First-principles data

diopside (calcium magnesium disilicate) in C2/c, no. 15 | mBJ | computed E_gap: 7.32 eV